{"formula": "Nb5Si2P", "sg": "Fmmm", "case": "neutral Nb vacancy (4-fold site), 32-atom cell", "xc": "AM05", "DOS near EF (about ±0.4 eV) [states/eV per atom]": 0.472}
{"formula": "cubic Ba1 Ca1 O6 Ru1 Sr1", "sg": "F-43m, no. 216", "xc": "DFT-LDA", "remark": "not the ground state", "DOS near EF (about ±0.4 eV) [states/eV per atom]": 0.568, "largest on-site spin moment [μB]": 0.003}
{"formula": "monoclinic Cu4 La3 Zn7", "sg": "C2/m, no. 12", "xc": "WC", "DOS near EF (about ±0.4 eV) [states/eV per atom]": 0.557}
{"formula": "triclinic C3 Ta2 Y2", "sg": "P-1, no. 2", "xc": "HSE03", "DOS near EF (about ±0.4 eV) [states/eV per atom]": 0.344}
{"formula": "tetragonal Cu5 Pd2 Rh1", "sg": "I4/mmm, no. 139", "case": "neutral vacant palladium site, 32-atom supercell", "xc": "optB88-vdW", "DOS near EF (about ±0.4 eV) [states/eV per atom]": 0.864}
{"formula": "trigonal dimolybdenum carbide", "sg": "P-31m, no. 162", "case": "germanium at the carbon position (site 2 of 2), substitution level 1/9", "xc": "r2SCAN+SOC", "DOS near EF (about ±0.4 eV) [states/eV per atom]": 0.636}
{"formula": "monoclinic Al3 Ga1 Ge2 W3", "sg": "C2, no. 5", "case": "cadmium at the aluminum position (next to 3 Ga, 2 Ge and 5 W), substitution level 1/9", "xc": "GGA-PBEsol", "DOS near EF (about ±0.4 eV) [states/eV per atom]": 0.321}
{"formula": "hexagonal Ge1 Hf2", "sg": "P-62m, no. 189", "xc": "GGA-PBEsol", "DOS near EF (about ±0.4 eV) [states/eV per atom]": 0.532}
{"formula": "trigonal C2 Mo1 Ta3", "sg": "P3m1, no. 156", "case": "neutral vacant carbon site (next to 3 Mo and 3 Ta), 24-atom supercell", "xc": "r²SCAN", "DOS near EF (about ±0.4 eV) [states/eV per atom]": 0.464}
{"formula": "hexagonal Cr1 Ir6 Ti1", "sg": "P-6m2, no. 187", "case": "neutral chromium-on-iridium antisite defect (site 1 of 2), 24-atom supercell", "xc": "GGA-PBEsol", "DOS near EF (about ±0.4 eV) [states/eV per atom]": 0.695, "spin polarisation of the electronic states near the Fermi level [%]": -3.93, "net spin magnetic moment per cell [μB]": 1.739, "largest on-site spin moment [μB]": 1.747}
{"formula": "W2TiMoSe8", "sg": "Cm", "case": "Zr substituting for W (site 2 of 2), 1 in 4", "xc": "HSE06+D3(BJ)", "remark": "doubtful: the cells may differ in a second way, such as a distortion that only some of them made, so their differences needn't come from the stated change", "DOS near EF (about ±0.4 eV) [states/eV per atom]": 0.295}
{"formula": "LaSc3Al8", "sg": "Cm", "xc": "HSE", "DOS near EF (about ±0.4 eV) [states/eV per atom]": 0.446}